Computed values

compound; symmetry; system; method; remark; local spin population from Voronoi analysis [electrons]
tetragonal rutile tin dioxide; -; scandium on the tin site (Sc_Sn), charge +1, spin 1, about C2v symmetry, nucleus: Sn with 6 O at 2.04 to 2.07 Å, 4.73 Å from the atom with the most spin, mean of 2 alike; DD-PBE0 on HSE06 geometries; -; 0.000
cubic indium phosphide; F-43m; oxygen on the phosphorus site complexed with silicon on the indium site (O_P–Si_In), charge +1, spin 1/2, about Cs symmetry, nucleus: In with 3 P at 2.54 to 2.56 Å, with the most spin, mean of 2 alike; PBEsol on HSE06 geometries; this charge is never the stable one; 0.185